Si, carbon–fluorine defect pair (C_Si–Fᵢ), charge +1, C1 but nearly Cs symmetry, local vibrational mode: the 3rd highest of 4, mainly a stretch of Si-F | r2SCAN meta-GGA | proportion of the vibrational mode's kinetic energy localised on the fluorine of the defect: 0.63 | kinetic energy distribution (KED) fraction for one silicon atom 1.73 Å from the defect's fluorine: 0.23 | proportion of the vibrational mode's kinetic energy localised on the carbon of the defect: 0.06 | angle of the mode eigenvector to a ⟨111⟩ axis at the defect's fluorine atom: 3 degrees
a-InGaZnO (In:Ga:Zn = 5:1:6), O atom (bonded to 1 In and 3 Zn; 3.93 Å from the defect) at interstitial H (charge -1; as H on metal; nearest metals Zn at 1.7 Å, Zn at 1.8 Å, Zn at 2.7 Å, Zn at 3.1 Å and Zn at 3.2 Å) | HSE06 on r²SCAN geometries (remark: such values missed their lab check; a learned potential made the glass; usually not the lowest form at this charge) | oxygen-17 quadrupolar coupling C_Q: -2.22 MHz
homogeneous gas reaction in which IrCl(CO)₃ oxidatively adds SiH₄ to afford IrH(SiH₃)Cl(CO)₃ | ωB97X-D3(BJ) | ΔS‡(298 K, 1 bar) relative to separated reactants on the singlet surface: -133.4 J/(mol K) | ΔE_ZPE (singlet TS minus separated reactants): 3.6 kJ mol⁻¹
polar orthorhombic (Pca21) ZrO2 with Si on 6.25% of the cation sites, (001) film at -3% biaxial strain, one quasi-random Zr30Si2O64 cell, single domain, axis 1 the long one and 3 along the polarization as counted from fluorite | DFT (PBEsol) (remark: not checked against measurements; functionals disagree widely) | 33 component of the piezoelectric stress tensor e: 0.09 C/m²
orthorhombic HfO₂ in Pca2₁, missing oxygen atom, in its lowest form at each charge | r2SCAN meta-GGA (remark: not checked against measurements) | relaxation volume of the defect with charge 0: -2.1 Å^3 | strain derivative of the formation energy in charge state 0 under tensile biaxial strain in the (001) plane: 11 meV/% | ∂E_form/∂ε for [100] uniaxial loading with free lateral relaxation, tensile strain positive, charge 0: 7 meV/%
rutile TiO2, (001) film at -1% biaxial strain, space group P42/mnm, the ideal rutile cell's axes a ≤ b | DFT-LDA (remark: the same calculation in PBEsol on the r2SCAN+rVV10 structure missed its lab check) | optical dielectric constant ε_opt (E ∥ a): 7.54 | ε∞ (E ∥ b): 7.54 | cc component of the high-frequency dielectric tensor ε∞: 8.80
otherwise H-terminated Ge(110), band of the rock of SiH3 bonded to Ge (2 modes per cell) at the reacting site before the step SiH3* → SiH* + H2(g) (at two bonded surface atoms (Ge-SiH3 and Ge-H)), 1.4 nm² cell | rev-vdW-DF2 (remark: not checked against measurements) | IIR per cell (E ⊥ surface): 1.6 km/mol
HfI4 adsorbed on amorphous SiO2 with 4.1 Si-CH3 per nm², coverage 0.69 per nm², intact | rev-vdW-DF2//r²SCAN+rVV10 (remark: not checked against measurements; one small patch, and a learned potential made the glass; at best metastable, as a reacted form is lower in r2SCAN+rVV10) | electronic adsorption energy ΔE_ads, exothermic negative: -0.66 eV
F-decorated hcp Ru (10 6̄ 4̄ 1)/(8 6̄ 2̄ 9̄) 70° asymmetric GB, lowest arrangement found, 3.97 solute atoms per nm² | LAK + Landauer transport (remark: the same calculation in r2SCAN missed its lab check on pure metals' clean boundaries; the solute changed the boundary's structure; a lower structure may exist) | ΔRA relative to the clean boundary: 0.167 fΩ m² | specific resistance (resistance × area): 0.932 fΩ m² | mean probability of electron backscattering into the (10 6̄ 4̄ 1) grain for incidence from that grain: 57.0 % | mean probability of electron backscattering into the (8 6̄ 2̄ 9̄) grain for incidence from that grain: 62.1 % | specific Landauer conductance (per unit area): 0.6390 ×10¹⁵ S/m²
conversion of IrH* + H* to Ir* + H₂* on the Si termination of IrSi(011) (cell axes b < a < c) | harmonic transition-state theory on RPBE//rev-vdW-DF2 (remark: a stray imaginary mode, so a lower structure may lie near; a lower minimum lies just before the saddle; no saddle was found on the path) | log₁₀(k1/s⁻¹), forward step, per site with θ = 1 for each adsorbed reactant, T = 200 °C: 8.1 | log₁₀(k1/s⁻¹), forward step, per site with θ = 1 for each adsorbed reactant, T = 300 °C: 9.6 | log₁₀(k1/s⁻¹), forward step, per site with θ = 1 for each adsorbed reactant, T = 400 °C: 10.7
clean NiAl(110) surface, Co atom (bonded to 3 C and N, and to Al of the surface) of intact adsorbed Co(CO)3(NO), coverage 1.08 per nm² | r²SCAN ΔSCF on r²SCAN+rVV10 geometries (remark: its lab check passed, but had no case like this; its calibration, in a metal, may not carry over; less sure for a transition metal in a compound) | Co 2p3/2 binding energy (referenced to the Fermi level, calibrated to one measured line): 779.68 eV
the gas-phase ion-pair formation e⁻ + AlBr3(py) → AlBr2(py)⁺ + Br⁻ + e⁻, py: pyridine | ωB97M-V//ωB97X-D3(BJ) (remark: not checked against measurements) | thermochemical threshold Eth(0 K): 6.73 eV